monoclinic HfO2 (P21/c), Sc on Hf's site next to Zr on Hf's site, charge 0, spin 1/2, about C1 symmetry, nucleus: Sc with 7 O at 2.06 to 2.33 Å, part of the defect, 2.19 Å from the atom with the most spin by r²SCAN on HSE06 geometries (remark: transition-metal guests' couplings missed their lab check) → a<sub>iso</sub>(⁴⁵Sc) -13.4 MHz, axial anisotropic part b of the scandium-45 hyperfine tensor (A∥ = a + 2b) -0.30 MHz
wurtzite aluminum nitride, complex formed by a Sc-on-Al substitution and the N self-interstitial, charge +1, spin 1, about Cs symmetry, nucleus: Sc with 6 N at 2.02 to 2.55 Å, part of the defect, 2.14 Å from the atom with the most spin by PBEsol on HSE06 geometries (remark: transition-metal guests' couplings missed their lab check) → a<sub>iso</sub>(⁴⁵Sc) 3.22 MHz, axial anisotropic part b of the scandium-45 hyperfine tensor (A∥ = a + 2b) 2.58 MHz